| crystal | symmetry | case | method | remark | formation energy [eV/atom] |
|---|---|---|---|---|---|
| KLiSn4Cl10 | I422 | - | rev-vdW-DF2 | doubtful: it includes the strain energy of another functional's geometry | -1.35 |
| TiCrFe2Ir2Al2 | P-4m2 | - | SevenNet-l3i5 (machine-learned potential) | not the ground state | -0.54 |
| C3H7NO2Te | P212121 | - | MACE-MPA-0+D3(BJ) (machine-learned potential) | doubtful: it relaxed to a cell whose proportions differ from the given one's by over 8% | -0.50 |
| Mn3GeSn2 | P6/mmm | spins ferromagnetic | TPSS | - | -0.06 |
| Li3Hg2In3Se8 | P-4 | - | r2SCAN | - | -0.85 |
| In2Cu3 | R-3m | - | HSE06 | - | 0.20 |
| La2OIBr | C2/m | - | r2SCAN+D3(BJ) | - | -2.50 |
| cubic perovskite CaRuO3 | - | - | SCAN+rVV10 | - | -2.04 |
| Pt4Ni5 | I4/m | - | r2SCAN | - | -0.02 |
| Li8AgAuBr6 | Immm | - | PBEsol | - | -1.21 |
| SrMnNiGa2 | C2 | - | PBEsol | - | -0.20 |
| ScPt2Hg | P4/mmm | - | r2SCAN | - | -0.73 |
| Zr3S | P6322 | - | LDA | - | -0.95 |
| Ta6GaSi | P-6m2 | - | TM | - | -0.10 |
| Rb2LiRhF6 | Fm-3m | - | LDA | - | -2.59 |
| MgYRh2Si2 | P-3m1 | - | r2SCAN | - | -0.92 |
| BaPdSb | P63/mmc | - | HSE06 | - | -1.09 |
| Ru3CuPtNi7 | Pmmm | - | r2SCAN | doubtful: it includes the strain energy of another functional's geometry | 0.19 |
| SrAu2B2 | Fddd | - | SCAN | doubtful: it includes the strain energy of another functional's geometry | -0.07 |
| Mg3Y3RhAgZn | P-6 | - | PET-MAD-S 1.6 (machine-learned potential) | - | -0.44 |
| PtCo2CuAl4 | R-3m | - | r2SCAN | - | -0.58 |
| CdZr3N | Cmcm | - | r2SCAN | - | -0.93 |
| Ta4VB6 | Cmmm | - | LAK | doubtful: it includes the strain energy of another functional's geometry | -0.79 |
| LaCuSi | P4/nmm | - | PET-OMat-S (machine-learned potential) | - | -0.56 |